Calculated properties

| Crystal | Space group | Theory | Remark | Mixing enthalpy with respect to Fm-3m Rb2NaInF6 and Fm-3m K2NaInF6 [meV per atom] |
|---|---|---|---|---|
| InNaRbKF6 | F-43m | LDA+SOC | doubtful: the cell and its end members may not have kept one structure | 0.760 |